Q: What does HISS give for a Ga-site vacancy close to the interface of SiO₂ on the polar GaN faces (3.3 Å into the GaN from interface 1 (Ga-face (0001) GaN against SiO₂), site bonded to 4 N) (remark: one site in one model; a metastable level in HSE06; the defect moves or rebonds away from this site; a broken-symmetry spin state; the same calculation in HSE06 missed its lab check)?
A: The transition level above valence band of GaN (+2/+1) is 0.78 eV.

Task: estimate the TASK result for an N vacancy with added 2 F near the interface of Si3N4 on the polar faces of GaN (1.4 Å into the amorphous Si3N4 from interface 2, the N face, (000-1), of GaN against Si3N4) (remark: one site in one model; one charge is only metastable; the glass itself may hold the carrier; the same calculation in HSE06 missed its lab check).
Answer: transition level above valence band of GaN (+2/+1) 0.14 eV